DFT results

At the r2SCAN+rVV10 level, tetragonal Ca$_2$Au$_2$Hg (space group #127) shows an E$_f$ of -0.7 eV/atom.
According to r2SCAN+rVV10, MgSb4Te7 (space group P-3m1) has an E$_f$ of -0.3 eV/atom.
According to r2SCANh, rhombohedral Mg$_3$IrO$_6$ (space group #148) has a calculated minimum direct band gap of 1.72 eV, a density ρ of 5.59 g/cm³ and a decomposition energy (negative if stable) of 31 meV atom⁻¹.
According to r2SCAN, trigonal PtAuGa$_2$ (space group #164) has an E$_f$ of -0.5 eV/atom.
At the r2SCAN level, TlNd3Te2 (space group Pnma) (remark: 4f moments left out) shows a net spin moment of 0.0 μ_B/atom.
According to r2SCAN, TlSe-type InGaSe$_2$ has a density ρ of 5.45 g/cm³, a decomposition energy (negative if stable) of 100 meV atom⁻¹, a cohesive energy of 3.16 eV/atom and an electronic DOS g(E$_F$) of 0.02 per eV per atom.
At the an optimally tuned hybrid with spin-orbit coupling level, monoclinic KTl$_2$BS$_3$ (space group #11) shows a calculated band-gap energy of 2.0 eV.
According to HSE06, rhombohedral CaSnF$_6$ (space group #148) has a calculated minimum direct band gap of 8.15 eV.
At the r2SCAN+U level, orthorhombic Mn$_{16}$AsO$_{31}$ (space group #42) shows a maximum on-site magnetic moment of 2.78 μ_B, a net magnetization of 0.63 T, a magnitude of the spin polarization at the Fermi level of 100 % and an energy of the lowest non-ferromagnetic order relative to the ferromagnetic state of -22 meV per magnetic atom.
According to the study of a defect in HSE06 (with r2SCAN+rVV10's lattice and size correction), Al$_{Mg}$ in zinc-blende MgSe has a HSE06 acceptor ionisation energy of the defect, measured from the top of the valence band of 3.64 eV.
According to r2SCAN+rVV10, orthorhombic DyAsTe (space group #62) has an E$_f$ of -1.4 eV/atom.
At the r2SCANh level, In2V2O7 (space group C2/m) shows a calculated band-gap energy of 1.4 eV.